r2SCAN on HSE06 geometries predicts that a complex of a magnesium atom occupying a boron lattice site and a silicon atom occupying a boron lattice site in h-boron nitride (at the measured lattice, charge +1, spin 1/2, about C1 symmetry, nucleus: N with 3 B at 1.43 to 1.45 Å, 2.39 Å from the atom with the most spin) has a ¹⁴N nuclear quadrupole coupling constant of 0.24 MHz and a net unpaired spin inside the atomic Voronoi polyhedron of 0.046 electrons.

r2SCAN on HSE06 geometries predicts that Hf on Al's site next to Mg on Al's site in wurtzite AlN (P63mc) (charge -1, spin 1/2, about Cs symmetry, nucleus: N with 4 Al at 1.87 to 1.91 Å, 3.66 Å from the atom with the most spin, mean of 2 alike) has a ¹⁴N nuclear quadrupole coupling constant of -0.13 MHz and a net unpaired spin inside the atomic Voronoi polyhedron of 0.038 electrons.

r2SCAN on HSE06 geometries predicts that Cd on Ga's site next to Cd on Ga's site in wurtzite GaN (P63mc) (charge +1, spin 3/2, about C1 symmetry, nucleus: N with 2 Ga at 1.90 to 1.91 Å and 2 Cd at 2.14 to 2.17 Å, with the most spin) has a ¹⁴N nuclear quadrupole coupling constant of 1.97 MHz and a net unpaired spin inside the atomic Voronoi polyhedron of 0.518 electrons.

DD-PBE0 on HSE06 geometries gives a complex of a carbon atom occupying a silicon lattice site and a hafnium atom occupying a silicon lattice site in beta-silicon nitride (charge +1, spin 1/2, about C1 symmetry, nucleus: N with 2 Si at 1.70 to 1.71 Å and 1 Hf at 1.99 Å, 2.67 Å from the atom with the most spin) (remark: the sign means little, as η is near 1) a ¹⁴N nuclear quadrupole coupling constant of 1.10 MHz.

r2SCAN on HSE06 geometries predicts that a complex of a boron atom occupying a silicon lattice site and nitrogen on the oxygen site in disilicon dinitride oxide (Cmc21) (charge +1, spin 1/2, about C1 symmetry, nucleus: N with 1 N at 1.53 Å and 3 Si at 1.77 to 1.83 Å, 1.53 Å from the atom with the most spin) has a ¹⁴N nuclear quadrupole coupling constant of 3.77 MHz and a net unpaired spin inside the atomic Voronoi polyhedron of 0.052 electrons.